| Crystal | Space group | System | Method | Result |
|---|---|---|---|---|
| Ni3AgCuIn | #187 | under 10 GPa | DFT-PBEsol | length of lattice vector a 4.172 Å; lattice parameter c 4.989 Å; mass per unit volume 10.21 g/cm³; mean distance to the closest neighbouring atom 2.436 Å; shortest Cu nearest-neighbour distance 2.409 Å; longest Cu–X distance (X = first-shell neighbor) 2.711 Å |
| MnCu7Sb4 | #38 | +2% uniaxial strain parallel to [001] | DFT-PBE | length of lattice vector a 4.006 Å; unit-cell parameter b 7.984 Å; lattice parameter c 12.67 Å; mass per unit volume 8.087 g/cm³; mean distance to the closest neighbouring atom 2.649 Å; shortest Mn nearest-neighbour distance 2.609 Å |